Calculated properties

PBE0-D3(BJ)/SMD//B3LYP-D4 with no outer waters and a literature proton hydration energy gives the aqueous half-reaction [FeF3(H2O)3] + e⁻ ⇌ [FeF3(H2O)2]⁻ + H2O (remark: the same calculation in ωB97M-V/SMD missed its lab check; the method's mean absolute error on like measurements is 0.38 V) a standard electrode potential vs SHE of -0.10 V. r2SCAN-D4/SMD//B3LYP-D4 with no outer waters predicts that the aqueous half-reaction [CrO3(OH)]⁻ + 2 H2O + 3 H⁺ + 3 e⁻ ⇌ [Cr(OH)4(H2O)2]⁻ (remark: the same calculation in ωB97M-V/SMD missed its lab check; the method's mean absolute error on like measurements is 0.26 V) has a standard electrode potential vs SHE of 0.34 V. PBE0-D3(BJ)/SMD//B3LYP-D4 with no outer waters and a literature proton hydration energy gives the aqueous half-reaction [Mn(OH)(H2O)5]²⁺ + e⁻ ⇌ [Mn(OH)(H2O)5]⁺ (remark: the same calculation in ωB97M-V/SMD missed its lab check; the method's mean absolute error on like measurements is 0.38 V) a standard electrode potential vs SHE of 1.06 V. ωB97M-V/C-PCM//B3LYP-D4 with no outer waters and a literature proton hydration energy predicts that the aqueous half-reaction [Ir(NH3)6]⁴⁺ + e⁻ ⇌ [Ir(NH3)6]³⁺ (remark: the same calculation in ωB97M-V/SMD missed its lab check) has a standard electrode potential vs SHE of 3.41 V. ωB97M-V/SMD//B3LYP-D4 with no outer waters and a literature proton hydration energy predicts that the aqueous half-reaction [Pt(OH)2(H2O)4]²⁺ + 2 e⁻ ⇌ [Pt(OH)2(H2O)2] + 2 H2O (remark: this method missed its lab check; the method's mean absolute error on like measurements is 0.49 V) has a standard electrode potential vs SHE of 1.31 V. PBE0-D3(BJ)/SMD//B3LYP-D4 with no outer waters predicts that the aqueous half-reaction [WO2(OH)(H2O)3]⁺ + H⁺ + e⁻ ⇌ [WO(OH)2(H2O)3]⁺ (remark: the same calculation in ωB97M-V/SMD missed its lab check; the method's mean absolute error on like measurements is 0.38 V) has a standard electrode potential vs SHE of -0.30 V. LC-ωPBE-D3(BJ)/SMD//B3LYP-D4 with no outer waters and a literature proton hydration energy gives the aqueous half-reaction [SnF(OH)3(H2O)2] + 2 e⁻ ⇌ [SnF(OH)3]²⁻ + 2 H2O (remark: the same calculation in ωB97M-V/SMD missed its lab check; the method's mean absolute error on like measurements is 0.44 V) a standard electrode potential vs SHE of -0.73 V. r2SCAN-D4/SMD//B3LYP-D4 with 12 explicit outer waters predicts that the aqueous half-reaction [RuF3(H2O)3] + e⁻ ⇌ [RuF3(H2O)3]⁻ (remark: the method's mean absolute error on like measurements is 0.30 V) has a standard electrode potential vs SHE of -0.84 V. ωB97M-V/SMD//B3LYP-D4 with 12 explicit outer waters gives the aqueous half-reaction [SnF2(OH)4]²⁻ + 2 H⁺ + 2 e⁻ ⇌ [SnF2(OH)2]²⁻ + 2 H2O (remark: the method's mean absolute error on like measurements is 0.19 V) a standard electrode potential vs SHE of -0.04 V. LC-ωPBE-D3(BJ)/SMD//B3LYP-D4 with no outer waters and a literature proton hydration energy gives the aqueous half-reaction [TiCl(H2O)5]³⁺ + e⁻ ⇌ [TiCl(H2O)5]²⁺ (remark: the same calculation in ωB97M-V/SMD missed its lab check; the method's mean absolute error on like measurements is 0.44 V) a standard electrode potential vs SHE of 2.23 V. ωB97M-V/SMD//B3LYP-D4 with no outer waters and a literature proton hydration energy gives the aqueous half-reaction [Cu(HS)(H2O)4]⁺ + e⁻ ⇌ [Cu(HS)(H2O)] + 3 H2O (ligand, in any protonation state: sulfide) (remark: this method missed its lab check; the method's mean absolute error on like measurements is 0.49 V) a standard electrode potential vs SHE of 0.94 V. PBE0-D3(BJ)/SMD//B3LYP-D4 with no outer waters and a literature proton hydration energy predicts that the aqueous half-reaction [Co(OH)4(H2O)2]⁻ + e⁻ ⇌ [Co(OH)4]²⁻ + 2 H2O (remark: the same calculation in ωB97M-V/SMD missed its lab check; the method's mean absolute error on like measurements is 0.38 V) has a standard electrode potential vs SHE of 0.87 V. ωB97M-V/C-PCM//B3LYP-D4 with no outer waters and a literature proton hydration energy gives the aqueous half-reaction [MoOCl2(OH)2(H2O)]⁻ + e⁻ ⇌ [MoCl2(OH)4]²⁻ (remark: the same calculation in ωB97M-V/SMD missed its lab check) a standard electrode potential vs SHE of -0.82 V. PBE0-D3(BJ)/SMD//B3LYP-D4 with no outer waters and a literature proton hydration energy gives the aqueous half-reaction [Co(NH3)(H2O)5]³⁺ + e⁻ ⇌ [Co(NH3)(H2O)5]²⁺ (remark: the same calculation in ωB97M-V/SMD missed its lab check; the method's mean absolute error on like measurements is 0.38 V) a standard electrode potential vs SHE of 2.50 V. PBE0-D3(BJ)/SMD//B3LYP-D4 with no outer waters and a literature proton hydration energy gives the aqueous half-reaction [Ru(C2H3N3)(H2O)5]³⁺ + e⁻ ⇌ [Ru(C2H3N3)(H2O)5]²⁺ (ligand, in any protonation state: 1,2,4-triazole) (remark: the same calculation in ωB97M-V/SMD missed its lab check; the method's mean absolute error on like measurements is 0.38 V) a standard electrode potential vs SHE of 0.73 V. ωB97M-V/SMD//B3LYP-D4 with no outer waters predicts that the coupled transfer of 2 e⁻ and 2 H⁺ to the [SnCl<sub>2</sub>(OH)<sub>3</sub>(H<sub>2</sub>O)]⁻ anion in water to form [SnCl<sub>2</sub>(OH)]⁻ plus 3 H<sub>2</sub>O (remark: this method missed its lab check; the method's mean absolute error on like measurements is 0.49 V) has a standard electrode potential vs SHE of 0.39 V.